Mg2ZrAu [C2/m, no. 12] by r2SCAN -> volume 20.7 Å³/atom
RaMn2N2 [I4/m, no. 87] by r2SCAN -> volume 20.2 Å³/atom
AsCl5 [P4/nmm] by r²SCAN+rVV10 -> volume 28.9 Å³/atom
EuNb2V2 [I4/mmm] by r2SCAN -> volume 18.9 Å³/atom
AuVSe2 [P21/m, no. 11] by r²SCAN+rVV10 -> volume 21.4 Å³/atom
CrTe2 [Pa-3, no. 205] by r2SCAN -> volume 25.4 Å³/atom
MnFe3B2 [Fmm2] by r2SCAN -> volume 9.3 Å³/atom
Fe2AlVO6 [R3] by r²SCAN+U -> volume 9.7 Å³/atom